[r2SCAN meta-GGA] Cu2Ca3O4Cl2 (No. 139), neutral F interstitial (F_i), supercell of 44 atoms: largest atomic shift in the host crystal = 0.427 Å